DFT results

a-SiO₂ (4.1 OH/nm²), (2,4-dimethylpentadienyl)(ethylcyclopentadienyl)ruthenium adsorbed on a full inhibitor layer of trimethoxy(propyl)silane (bound by Si(nPr)(OMe)3 + H* → SiC5H13O2* + CH4O; 2.8 per nm²), less one molecule per cell,, 1.45 nm² periodic slab model by r2SCAN+rVV10 (remark: one patch of a glass that a learned potential made; the slab has a lower form) -> shortest distance from the molecule's H to the surface's O 2.37 Å, height of the precursor's Ru above the undisturbed layer's top heavy atom 0.1 Å, net Bader charge of the adsorbed molecule 0.02 e